First-principles data

Formula, Space group, System, Theory, Remark, Result
ScF3, "Pnma, no. 62", -, hybrid DFT (HSE06), -, computed energy gap 8.34 eV
NaSrPd4Si4, "P4mm, no. 99", -, DFT (r2SCAN), -, atomic volume 17.8 Å^3/atom
ordered Mg0.5Zn0.5Te, "I-42d, no. 122", -, HSE06+D3, -, computed minimum vertical gap between the valence and conduction bands 2.96 eV; computed band gap including spin-orbit coupling 2.67 eV; ρ_calc 4.81 g cm⁻³; ΔE vs. competing phases 47 meV per atom
Li3OF, "Pm-3m, no. 221", -, DFT (r2SCAN), -, net magnetization 0.00 Bohr magnetons per atom
Zn3BeO4, "Pmn21, no. 31", (110) surface plane, DFT (r2SCAN), -, surface energy σ 1.19 J m-2
Zr2Fe3Pd, R-3m, (01-15) surface, DFT (r2SCAN), -, surface energy σ 2.16 J m-2
Bi3Sc2Al3O12, Ia-3d, -, DFT (r2SCAN), -, ρ_calc 6.58 g cm⁻³; ΔE vs. competing phases 34 meV per atom; atomisation energy per atom 5.66 eV per atom
BeB12H12, "P62, no. 171", -, DFT (r2SCAN), -, net magnetization 0.00 Bohr magnetons per atom
Ag2HgSiSe4, "I-4, no. 82", -, r2SCAN+rVV10, -, atomic volume 25.4 Å^3/atom
Ni2CuSi, "Fm-3m, no. 225", -, DFT (r2SCAN), -, modulus of elasticity in shear 38 GPa; Young's modulus (Y) 108 GPa
CsFe4Al7O17, "P63/mmc, no. 194", -, r2SCAN+U, -, formation enthalpy -2.73 eV per atom
Cu2ZnGeO4, "C2/m, no. 12", -, DFT (r2SCAN), -, net magnetization 0.00 Bohr magnetons per atom
Cr2B, I4/mcm, "(111) surface, no spin", DFT (r2SCAN), -, surface energy σ 3.92 J m-2
PtGeTe, Pca21, (010) surface, r2SCAN+rVV10, -, E_vac − E_F 5.09 eV
Ni3GaSb, P-6m2, (11-20) surface, RPBE, -, H adsorption energy (RPBE) -0.44 eV
Li2V7Si4S16, "P1, no. 1", -, r2SCAN+rVV10, -, net magnetization 0.00 Bohr magnetons per atom
BAsO4, C2221, -, DFT (r2SCAN), -, net magnetization 0.00 Bohr magnetons per atom
Sr3Sc4O9, R3, -, DFT (r2SCAN), -, atomic volume 13.7 Å^3/atom
Co4SbTe7, P3m1, -, r2SCAN+rVV10, -, computed energy gap 0.00 eV
CuZnBeAlTe4, I-4, -, DD-r2SCANH with spin-orbit coupling, -, computed energy gap 2.50 eV
Tb19As7Se18, "P1, no. 1", elements: metals, r2SCAN+rVV10, another defect is cheaper, lowest antisite pair formation energy 5.02 eV
Ni5Pt3, "R-3m, no. 166", -, DFT (r2SCAN), -, formation enthalpy -0.09 eV per atom
YNiO3, Pnma, (010) surface, DFT (r2SCAN), -, surface energy σ 1.52 J m-2
Au2Ti6N5, "R-3m, no. 166", -, DFT (r2SCAN), -, modulus of elasticity in shear 111 GPa; Young's modulus (Y) 286 GPa